epsilon-Cu3Sb (Pmmn, #59) by r2SCAN → G 25.2 GPa, E-modulus 69.5 GPa, Poisson's ratio σ 0.38, mass density 8.88 g/cm^3, modulus of hydrostatic compression 85.2 GPa, universal anisotropic index 2.5